Simulation summary

compound & symmetry & system & theory & remark & result \\
\hline
hexagonal GaSe & P6$_3$/mmc & - & DFT-PBE & - & density of states within about 0.2 eV of the Fermi level 0.300 states/eV per atom; mean Fermi velocity 8.001 10⁵ m/s \\
B1 HfC(001) slab & - & 11.5 Å thick & DFT-PBE & - & density of states within about 0.2 eV of the Fermi level 0.147 states/eV per atom \\
S-MgCuAl$_2$(001) slab & - & 10.7 Å thick & PW91 & - & density of states within about 0.2 eV of the Fermi level 0.479 states/eV per atom \\
orthorhombic Ti$_2$CN & Pmmn & - & DFT (r2SCAN) & - & density of states within about 0.2 eV of the Fermi level 0.276 states/eV per atom \\
tetragonal SnIrO$_4$(110) slab & I4$_1$md & 6.9 Å thick & DFT-PBEsol & - & density of states within about 0.2 eV of the Fermi level 0.429 states/eV per atom \\
NiGe & - & thin (001)-oriented layer, approx. thickness 12 Å, Si instead of the outermost Ge & DFT-PBE & - & density of states within about 0.2 eV of the Fermi level 0.428 states/eV per atom \\
Pt2B & P63/mmc & (10-10) surface, 10.2 Å film & DFT-PBE & - & density of states within about 0.2 eV of the Fermi level 0.456 states/eV per atom \\
trigonal NbSeTe & P$\bar{3}$m1 & two-dimensional crystal, N = 2 layers & rev-vdW-DF2 & - & density of states within about 0.2 eV of the Fermi level 0.976 states/eV per atom \\
monoclinic HfTaSe$_4$ & P2/m & - & DFT (LDA) & - & density of states within about 0.2 eV of the Fermi level 0.367 states/eV per atom \\
monoclinic AgCu$_2$Sn(010) slab & P2$_1$/m & 6.7 Å thick & DFT-PBE & - & density of states within about 0.2 eV of the Fermi level 0.324 states/eV per atom \\
VIr3 & Pm-3m & (111) surface, 8.8 Å film & DFT-PBE & - & density of states within about 0.2 eV of the Fermi level 0.951 states/eV per atom \\
rock salt TiN(110) slab & Fm$\bar{3}$m & 4.5 Å thick & DFT-PBEsol & - & density of states within about 0.2 eV of the Fermi level 0.538 states/eV per atom \\
orthorhombic ScCoSi(010) slab & Pnma & 7.9 Å thick & DFT-PBEsol & - & density of states within about 0.2 eV of the Fermi level 0.865 states/eV per atom \\
FeCoB2 & Pmn21 & - & DFT-PBEsol & - & density of states within about 0.2 eV of the Fermi level 0.612 states/eV per atom; spin polarisation near the Fermi level -69.44 %; largest spin moment on one atom 1.118 μB \\
cubic CrSi(001) slab & P2$_1$3 & 9.1 Å thick & DFT (r2SCAN) & doubtful & density of states within about 0.2 eV of the Fermi level 0.894 states/eV per atom \\
tetragonal CoNiSi$_4$(110) slab & I4$_1$/amd & 7.5 Å thick & DFT (r2SCAN) & - & density of states within about 0.2 eV of the Fermi level 0.384 states/eV per atom \\
PtNiGeSi & P4mm & - & DFT-PBEsol & - & density of states within about 0.2 eV of the Fermi level 0.271 states/eV per atom; mean Fermi velocity 5.974 10⁵ m/s; shear modulus (Hill average) 58.73 GPa; Young's modulus (Hill average) 158.6 GPa; elastic constant C11 201.2 GPa; elastic constant C12 170.5 GPa \\
orthorhombic HfTaSi(110) slab & Fmmm & 6.7 Å thick & DFT (LDA) & - & density of states within about 0.2 eV of the Fermi level 1.016 states/eV per atom \\
cubic AuSn$_2$ & Fm$\bar{3}$m & - & PBE+SOC & - & density of states within about 0.2 eV of the Fermi level 0.513 states/eV per atom; mean Fermi velocity 9.288 10⁵ m/s \\
tetragonal TiCoCuAl(110) slab & P4mm & 7.9 Å thick & DFT-PBEsol & - & density of states within about 0.2 eV of the Fermi level 0.722 states/eV per atom \\
Cu3Ti-type Cu$_3$Sn(100) slab & - & 4.3 Å thick & DFT (r2SCAN) & - & density of states within about 0.2 eV of the Fermi level 0.488 states/eV per atom \\
hexagonal BiPd & P6$_3$/mmc & - & WC & - & density of states within about 0.2 eV of the Fermi level 0.485 states/eV per atom; mean Fermi velocity 8.601 10⁵ m/s \\
tetragonal WGeSi(110) slab & I4mm & 6.9 Å thick & rev-vdW-DF2 & - & density of states within about 0.2 eV of the Fermi level 0.654 states/eV per atom \\
hexagonal In$_2$Bi(11$\bar{2}$0) slab & P6$_3$/mmc & 10.8 Å thick & PW91 & - & density of states within about 0.2 eV of the Fermi level 0.486 states/eV per atom \\
In3Sn & Cm & - & DFT-PBE & - & density of states within about 0.2 eV of the Fermi level 0.326 states/eV per atom \\
orthorhombic Ta$_2$VC$_3$(010) slab & Immm & 10.9 Å thick & DFT (r2SCAN) & - & density of states within about 0.2 eV of the Fermi level 0.437 states/eV per atom \\
PdNiSi2 & P21/m & (010) surface, 5.1 Å film & DFT (r2SCAN) & doubtful & density of states within about 0.2 eV of the Fermi level 0.350 states/eV per atom \\
rhombohedral FeBi$_2$Se$_4$ & R$\bar{3}$m & two-dimensional crystal, N = 2 layers & rev-vdW-DF2 & - & density of states within about 0.2 eV of the Fermi level 0.535 states/eV per atom; spin polarisation near the Fermi level -94.43 %; largest spin moment on one atom 3.275 μB \\
CuPt-ordered InAs$_{0.5}$Sb$_{0.5}$ & R3m & - & DFT-PBE & doubtful & density of states within about 0.2 eV of the Fermi level 0.025 states/eV per atom \\
tetrataenite (NiFe) & - & (101)-oriented surface, 10.1 Å thick & DFT-PBEsol & - & density of states within about 0.2 eV of the Fermi level 0.883 states/eV per atom; spin polarisation near the Fermi level -56.31 %; largest spin moment on one atom 2.728 μB \\
monoclinic ordered Hf$_{0.5}$Zr$_{0.5}$Si & P2$_1$/m & - & DFT-PBE & - & density of states within about 0.2 eV of the Fermi level 0.253 states/eV per atom \\
KHg$_2$ & - & thin (110)-oriented layer, approx. thickness 11 Å, In instead of the outermost Hg & vdW-DF-cx & - & density of states within about 0.2 eV of the Fermi level 0.569 states/eV per atom \\